DFT results

Calculations on calcium fluoride (Pnnm, No. 58) with sX-LDA (remark: doubtful: it includes the strain energy of another functional's geometry) yield an energy relative to the fluorite structure of 106.5 meV/atom.